Formula, Case, Method, Remark, "Log10 of the forward rate constant in s⁻¹ (200 °C, per site at unit coverages)", "Log10 of the forward rate constant in s⁻¹ (300 °C, per site at unit coverages)", "Log10 of the forward rate constant in s⁻¹ (400 °C, per site at unit coverages)"
the reaction Rh(cod)(Cp)* + O* → Rh(cod)* + cyclo[CH(O)CHCHCHCH]* on Rh(211) precovered with 7.9 O per nm², "1.78 nm² cell, cod: 1,5-cyclooctadiene", harmonic transition-state theory on RPBE//rev-vdW-DF2, "the surface itself rearranges; the layer rearranges into a higher form than its reference, and a lower one may exist; an adsorbate's ring lies on the surface, and has nearly left its metal; the barrier may be too high, as the path starts above the reactants' lowest state; the barrier may be too low, as DFT didn't follow the whole path; DFT didn't follow the whole path; may be too fast, as any rise to the separated fragments isn't counted", 3.3, 5.2, 6.5